Calculated properties

| Compound | Case | Method | Remark | Result |
|---|---|---|---|---|
| the aqueous oxidation of the Si-Si bond of SiH(SiH3)(OH)-SiH3 (a cluster model of silicon) by H2O2 with HCl | 3 further explicit waters, etchant at 1 mol/L, its parts already together, multistep oxidation | ωB97M-V/C-PCM//B3LYP-D4 | this method missed its lab check; the change with temperature is unreliable | log10 of the Eyring rate per bond in s⁻¹ (80 °C, 1 mol/L of preassociated etchant) -2.7 |
| Si–N bond cleavage by H₃PO₄ at SiF₂-NH in the SiF₂NH(SiH₂NH)₃ ring (silicon nitride cluster model) in aqueous solution | 3 additional explicit H₂O, etchant at 1 mol L⁻¹, associative reaction path | PBE0-D3(BJ)/SMD//B3LYP-D4 | this method missed its lab check; the change with temperature is unreliable; ωB97M-V's Si-N barriers are far below those from measured etch rates | log10 of the Eyring rate per bond in s⁻¹ (80 °C, 1 mol/L of etchant) 4.1; log10 of the Eyring rate per bond in s⁻¹ (160 °C, 1 mol/L of etchant) 3.7 |
| aqueous Si(OSiH₃)F₂-OSiH₃ + F⁻ reaction (Si–O cleavage, SiO₂ cluster model) | 1 extra explicit H2O, etchant concentration 1 mol/L, stepwise via adduct | LC-ωPBE-D3(BJ)/SMD//B3LYP-D4 | this method missed its lab check; the change with temperature is unreliable; with so few waters the barrier may be far off | log10 of the Eyring rate per bond in s⁻¹ (80 °C, 1 mol/L of etchant) 0.2 |
| cleavage of the Si(OH)₂-O Si-O bond in ring Si(OH)₂O(SiH₂O)₂ (strained-SiO₂ cluster model) by HF in the presence of H₃PO₄, in water | 3 additional explicit water molecules, 1 M preassociated etchant, associative pathway | r²SCAN-D4/SMD//B3LYP-D4 | this method missed its lab check; the change with temperature is unreliable | log10 of the Eyring rate per bond in s⁻¹ (80 °C, 1 mol/L of preassociated etchant) 4.3; log10 of the Eyring rate per bond in s⁻¹ (160 °C, 1 mol/L of preassociated etchant) 3.9 |